Calculated properties

crystal, space group, functional, remark, result
hexagonal WO3, "P6/mmm, hexagonal", SevenNet-l3i5 (machine-learned potential), -, elastic stiffness c44 51.74 GPa
Mg10CdPb, "P-62m, hexagonal", MACE-MPA-0 (machine-learned potential), -, elastic stiffness c44 14.90 GPa
Co3Pt2Cu3, "P4mm, tetragonal", MACE-MPA-0 (machine-learned potential), -, elastic stiffness c44 102.0 GPa; Voigt-Reuss-Hill Poisson ratio ν_VRH 0.304
NiAgIn3, "P3m1, trigonal", PET-OMat-S (machine-learned potential), -, elastic stiffness c44 28.03 GPa
Pd2AgSn2, P3m1, PET-OMat-S (machine-learned potential), -, elastic stiffness c44 22.88 GPa; Voigt-Reuss-Hill Poisson ratio ν_VRH 0.376; polycrystalline P-wave velocity 3.772 km s⁻¹; vt (polycrystal) 1.679 km s⁻¹; θD from the mean sound velocity 207.3 K
HfZrN2, "P-3m1, trigonal", SevenNet-0 (machine-learned potential), -, elastic stiffness c44 121.9 GPa; Voigt-Reuss-Hill Poisson ratio ν_VRH 0.340
TaSiC2, "P3m1, trigonal", PET-OMAD-S (machine-learned potential), -, elastic stiffness c44 52.13 GPa; Voigt-Reuss-Hill Poisson ratio ν_VRH 0.317
BaFe2PAs, "I4mm, tetragonal", PET-OMat-S (machine-learned potential), -, elastic stiffness c44 39.83 GPa; Voigt-Reuss-Hill Poisson ratio ν_VRH 0.264; polycrystalline P-wave velocity 4.741 km s⁻¹; vt (polycrystal) 2.684 km s⁻¹; θD from the mean sound velocity 331.9 K
PtNiAl2, "I4/mmm, tetragonal", SevenNet-0 (machine-learned potential), -, elastic stiffness c44 39.47 GPa; Voigt-Reuss-Hill Poisson ratio ν_VRH 0.433; polycrystalline P-wave velocity 4.460 km s⁻¹; vt (polycrystal) 1.530 km s⁻¹; θD from the mean sound velocity 217.9 K
CdHgZnS3, "P3m1, trigonal", PET-MAD-S 1.6 (machine-learned potential), -, elastic stiffness c44 16.01 GPa
Al2NP, P3m1, PET-OMAD-S (machine-learned potential), -, elastic stiffness c44 35.25 GPa
MgCd2ZnS4, P3m1, PET-OMAD-S (machine-learned potential), -, elastic stiffness c44 16.36 GPa; Voigt-Reuss-Hill Poisson ratio ν_VRH 0.359; polycrystalline P-wave velocity 4.651 km s⁻¹; vt (polycrystal) 2.182 km s⁻¹; θD from the mean sound velocity 257.9 K
Fe3C2, "I4/mmm, tetragonal", SevenNet-l3i5 (machine-learned potential), doubtful: it relaxed to a cell whose proportions differ from the given one's by over 8%, elastic stiffness c44 3.59 GPa
ZnSiO3, "R3c, rhombohedral", SevenNet-l3i5 (machine-learned potential), -, elastic stiffness c44 106.5 GPa; frequency of the highest optical mode at Γ in the computed cell 762.4 cm^-1; Voigt-Reuss-Hill Poisson ratio ν_VRH 0.272; polycrystalline P-wave velocity 8.562 km s⁻¹; vt (polycrystal) 4.795 km s⁻¹; θD from the mean sound velocity 771.8 K
KTiSe2, "R3m, rhombohedral", MACE-MPA-0 (machine-learned potential), -, elastic stiffness c44 26.10 GPa; Voigt-Reuss-Hill Poisson ratio ν_VRH 0.261; polycrystalline P-wave velocity 4.219 km s⁻¹; vt (polycrystal) 2.400 km s⁻¹; θD from the mean sound velocity 273.8 K
LiCuCl2, "P3m1, trigonal", PET-OMAD-S (machine-learned potential), -, elastic stiffness c44 5.72 GPa
CoCu, "P-3m1, trigonal", EAM (force field), -, elastic stiffness c44 47.46 GPa
InScO3, "R3c, rhombohedral", DFT-PBEsol, -, elastic stiffness c44 71.23 GPa; Voigt-Reuss-Hill Poisson ratio ν_VRH 0.322; polycrystalline P-wave velocity 6.890 km s⁻¹; vt (polycrystal) 3.527 km s⁻¹; θD from the mean sound velocity 511.8 K
GeSb2Se4, "R-3m, rhombohedral", PET-OMAD-S (machine-learned potential), doubtful: it relaxed to a cell whose proportions differ from the given one's by over 8%, elastic stiffness c44 17.99 GPa; Voigt-Reuss-Hill Poisson ratio ν_VRH 0.376; polycrystalline P-wave velocity 3.317 km s⁻¹; vt (polycrystal) 1.479 km s⁻¹; θD from the mean sound velocity 173.2 K
PdNi2, "P-3m1, trigonal", MACE-MPA-0 (machine-learned potential), -, elastic stiffness c44 73.08 GPa; Voigt-Reuss-Hill Poisson ratio ν_VRH 0.316; polycrystalline P-wave velocity 5.473 km s⁻¹; vt (polycrystal) 2.837 km s⁻¹; θD from the mean sound velocity 406.0 K
Ni4FeRu3, R-3m, SevenNet-l3i5 (machine-learned potential), -, elastic stiffness c44 63.62 GPa; Voigt-Reuss-Hill Poisson ratio ν_VRH 0.355
Ag3BiSe3, R3c, PET-OMAD-S+D3(BJ) (machine-learned potential), -, elastic stiffness c44 24.11 GPa; frequency of the highest optical mode at Γ in the computed cell 210.0 cm^-1
In2Ga2As3Sb, "R3m, rhombohedral", MACE-MPA-0 (machine-learned potential), -, elastic stiffness c44 20.44 GPa
Ga3Al2P4As, "R3m, rhombohedral", SevenNet-l3i5 (machine-learned potential), -, elastic stiffness c44 33.47 GPa
FeRu, "P4/mmm, tetragonal", MACE-MPA-0 (machine-learned potential), -, elastic stiffness c44 155.2 GPa; Voigt-Reuss-Hill Poisson ratio ν_VRH 0.303; polycrystalline P-wave velocity 5.411 km s⁻¹; vt (polycrystal) 2.876 km s⁻¹; θD from the mean sound velocity 411.2 K
Cd2Zn2Te3Se, R3m, Stillinger-Weber (force field), -, elastic stiffness c44 20.68 GPa; frequency of the highest optical mode at Γ in the computed cell 291.0 cm^-1; Voigt-Reuss-Hill Poisson ratio ν_VRH 0.304; polycrystalline P-wave velocity 3.758 km s⁻¹; vt (polycrystal) 1.995 km s⁻¹; θD from the mean sound velocity 214.7 K
KYCdN2, "P-4m2, tetragonal", DFT-PBEsol, -, elastic stiffness c44 4.85 GPa; Voigt-Reuss-Hill Poisson ratio ν_VRH 0.303
RuNiAl6, P-6m2, PET-OMat-S (machine-learned potential), -, elastic stiffness c44 44.31 GPa; Voigt-Reuss-Hill Poisson ratio ν_VRH 0.338; polycrystalline P-wave velocity 6.469 km s⁻¹; vt (polycrystal) 3.200 km s⁻¹; θD from the mean sound velocity 433.1 K
Ge3Sn3N8, "R-3m, rhombohedral", PET-OMAD-S (machine-learned potential), -, elastic stiffness c44 112.6 GPa; frequency of the highest optical mode at Γ in the computed cell 787.1 cm^-1; Voigt-Reuss-Hill Poisson ratio ν_VRH 0.249; Vickers hardness predicted by an empirical model 18.25 GPa; polycrystalline P-wave velocity 7.176 km s⁻¹; vt (polycrystal) 4.146 km s⁻¹
In7P2As5, R3m, PET-OMat-S (machine-learned potential), -, elastic stiffness c44 23.71 GPa; Voigt-Reuss-Hill Poisson ratio ν_VRH 0.272; Vickers hardness predicted by an empirical model 4.119 GPa
MnNiS2, "R-3m, rhombohedral", PET-OMat-S (machine-learned potential), -, elastic stiffness c44 43.09 GPa; Voigt-Reuss-Hill Poisson ratio ν_VRH 0.292; polycrystalline P-wave velocity 5.188 km s⁻¹; vt (polycrystal) 2.814 km s⁻¹; θD from the mean sound velocity 383.1 K
Sc4InN5, I4/mmm, DFT-PBEsol, -, elastic stiffness c44 146.3 GPa; Voigt-Reuss-Hill Poisson ratio ν_VRH 0.216; polycrystalline P-wave velocity 8.673 km s⁻¹; vt (polycrystal) 5.221 km s⁻¹; θD from the mean sound velocity 761.8 K